wolframite-type GaTaO4, (010) face, 16.7 Å thin film; HSE06; IP 8.66 eV
rhombohedral WCo (R-3m), (10-10) face, 5.4 Å thin film; HSE06; magnetization M 0.87 Bohr magnetons per atom
hexagonal Zr4InGeN2 (P-6m2), (11-20) face, 6.5 Å thin film; MACE-MPA-0 (machine-learned potential); E_surf 1.54 J m⁻²
B2 TiCo (Pm-3m); MVS; electronic DOS in a window of about ±0.4 eV centered on the Fermi energy 0.723 states/eV per atom; spin polarisation in the vicinity of the Fermi level 63.11 %; max. atomic spin moment m_s 1.395 Bohr magnetons
tetragonal CoNi2Ga3 (P4/mmm); SevenNet-0 (machine-learned potential); E_form -0.35 eV per atom
Sr2AgO2Br (R-3m); HSE12s; calculated lowest direct band-gap energy E_dir 4.486 eV
cubic NbRhCuIn (F-43m), (110) face, 6.7 Å thin film; r2SCAN; calculated band gap 0.00 eV
cubic MnCo3Se4 (P-43m), neutral Se-on-Co antisite, 32-atom supercell, elemental reference states; r2SCAN; defect formation enthalpy ΔH_f 0.92 eV
G-phase Ti6Ni7Al16, neutral Ni vacancy (site 2 of 2), 29-atom supercell, elemental reference states; HSE06 (remark: doubtful: it includes the strain energy of another functional's geometry); defect formation enthalpy ΔH_f 2.72 eV
hexagonal W2MoTe6 (P-6m2), Nb replacing Mo, sublattice concentration 1/4; r2SCAN (remark: doubtful: it includes the strain energy of another functional's geometry); substitutional energy -0.55 eV
tetragonal Nb2MoCo (P4/mmm), (110) face, 8.9 Å thin film; r2SCAN (remark: doubtful: it includes the strain energy of another functional's geometry); E_surf 2.53 J m⁻²
monoclinic ordered Ba2Sn0.5Ge0.5O4 (Pm); rigid-ion Morse (force field); shear modulus (VRH average) 18.97 GPa; VRH Young's modulus 50.32 GPa; maximum zone-centre vibrational frequency of the computational cell 849.5 cm⁻¹; Ba2GeO4–Ba2SnO4 mixing energy (Ama2 endmembers as reference) 4.811 meV atom⁻¹; Poisson's ratio ν_H in the Hill approximation 0.326; polycrystalline longitudinal elastic wave velocity v_l 3.688 km s⁻¹
monoclinic ordered Sn0.2Ge0.8 (C2/m), neutral Ge vacancy (site 3 of 4), 30 atoms/cell; PBEsol (remark: doubtful: it relaxed to a cell whose proportions differ from the given one's by over 8%); electronic DOS in a window of about ±0.4 eV centered on the Fermi energy 0.256 states/eV per atom
monoclinic ordered Ag2HgSi0.5Ge0.5Se2Te2 (C2); TASK; hole effective mass (harmonic mean over directions) 0.224 mₑ
hexagonal LaHfAu2Ga2 (P-6m2), (11-20) face, 8.9 Å thin film; HSE12s; calculated band gap 0.00 eV
tetragonal Al2MoO6 (P4_2/mnm), (100) face, 6.7 Å thin film; PBEsol; calculated band gap 0.68 eV
monoclinic BeSb2 (C2/c), As replacing Sb (site 2 of 5), sublattice concentration 1/32; SevenNet-l3i5 (machine-learned potential); substitutional energy -0.34 eV
rhombohedral Al2B4N5P (R3), freestanding sheet, 1 ML; rev-vdW-DF2 (remark: doubtful); electron affinity 3.82 eV
trigonal PbSnS2 (P-3m1), (10-10) face, 11.9 Å thin film; HSE06 (remark: doubtful: the cells may differ in a second way, such as a distortion that only some of them made, so their differences needn't come from the stated change); calculated band gap 1.37 eV; vs expt.: bulk PbSnS2 (Pnma): optical gap = 1.05 eV
hexagonal HfB2, (10-11) face, 6.4 Å thin film; HSE06; calculated band gap 0.00 eV; vs expt.: bulk HfB2 (P6/mmm): band gap = 0 eV (a metal, no gap)
MoCo3SiGe3 (P1); rMS-RPBEl (remark: doubtful: it includes the strain energy of another functional's geometry); E_form -0.19 eV per atom
rhombohedral Ni3Au2In2 (R-3m), (0001) face, 6.7 Å thin film; HSE06; work function φ 4.50 eV
tetragonal BaZn3Al4 (P4/mmm), Ge replacing Al, sublattice concentration 1/16; HISS; electronic DOS in a window of about ±0.4 eV centered on the Fermi energy 0.267 states/eV per atom
V6Cr5Al (C2/m); r2SCAN; lattice constant a 7.144 Å; b-axis lattice constant 12.44 Å; lattice parameter c 4.104 Å